With HSE06+D3(BJ), we obtain for monoclinic AlGaGe2Se2 (space group P2/m, #10) (remark: doubtful: it includes the strain energy of another functional's geometry) a ΔH_mix relative to GaGeSe (R-3m) and AlGeSe (R-3m) of -3.057 meV/atom.